Computed values

slab model of the tetragonal ZrO2 (001) surface (P42/nmc, free-standing, 6 cation layers), H2O adsorbed on both surfaces at 4 per 26 Å² each, indexed to lattice parameters 3.6, 3.6 and 5.2 Å by one-shot HSE06 on r²SCAN+rVV10 orbitals and geometries (remark: not checked against measurements; it may have no barrier to the lower form; only metastable) => energy relative to the bulk monoclinic (P21/c) phase and free H2O at 0 K -31.2 meV per cation
isolated slab with 2 metal-atom layers built from bulk ferroelectric Pca21 HfO2 in the (100) orientation, c-axis polarization, 2 H2O added to each side of the slab, in-plane cell area 25 Å² by HSE06 on r²SCAN+rVV10 geometries (remark: not checked against measurements) => energy relative to the bulk monoclinic (P21/c) phase and free H2O at 0 K 87.5 meV per cation, energy of the crystal that it was cut from relative to the bulk monoclinic (P21/c) phase 72.4 meV per cation
slab model of the tetragonal Hf0.5Zr0.5O2 (101) surface (P42/nmc, free-standing, 8 cation layers), indexing cell: 3.6 × 3.6 × 5.2 Å, cation order: alternating Hf/Zr planes, H2O coverage: 4 per 45 Å² cell on each face by one-shot HSE06 on r²SCAN+rVV10 orbitals and geometries (remark: not checked against measurements) => energy relative to the bulk monoclinic (P21/c) phase and free H2O at 0 K 94.4 meV per cation, energy of the crystal that it was cut from relative to the bulk monoclinic (P21/c) phase 125.9 meV per cation